Simulation summary

Formula; Symmetry; Case; Functional; Remark; Result
Ni2PClBr2; -; sheet, +1.5% uniaxial strain in its plane, at right angles to a shortest lattice vector; PBEsol; doubtful; work function Φ 5.56 eV
Pb2FeTaO6; Fm-3m; +3% uniaxial strain along [111], other dimensions held; r2SCAN; not the ground state; net magnetic moment μ 0.50 μ_B/atom
ordered Ga0.75Al0.25N; Cm; biaxially strained by +3% in the (100) plane; PET-MAD-S 1.6 (machine-learned potential); -; "ΔE vs. the undeformed cell 26.22 meV per atom; average of the two in-plane principal stresses (tension taken as positive) 11.94 GPa"
Hf2Ba2O5S; I4/mmm; uniaxial strain ∥ [110]: -1.5%; PBE; -; electron effective mass m* 0.43 mₑ